Within r²SCAN, Zr3Mn2Al [P4/mmm] is found to have a T_N of 778 K, a molecular-field ordering temperature of 962 K, a Θ_CW of 621 K, a bandwidth of the spin-wave dispersion of 221 meV, a maximum spin wave speed c_max of 33 km s⁻¹ and a lowest spin-wave speed c_min of 25 km s⁻¹.